First-principles data

At the r2SCAN+rVV10 level, Np-237 Mossbauer data on monoclinic Rb2YNpSe4 (space group P2/m, No. 10) shows a δ(Np) relative to NpAl2 of 24 mm/s. According to r2SCAN meta-GGA, Np-237 Mossbauer data on orthorhombic Pa3NpN7 (space group Cmcm, No. 63) has a δ(Np) relative to NpAl2 of -50 mm/s. At the r2SCAN meta-GGA level, Np-237 Mossbauer data on orthorhombic AgMnNpS4 (space group Imma, No. 74) shows a δ(Np) relative to NpAl2 of -4 mm/s. At the r2SCAN+rVV10 level, Np-237 Mossbauer data on monoclinic NpCl3F (space group C2/m, No. 12) shows a δ(Np) relative to NpAl2 of -4 mm/s.